Calculated properties

r2SCAN gives Hf₄Ni₄GaGe₂Sb (space group I4̄2m) a bulk modulus of 150 GPa.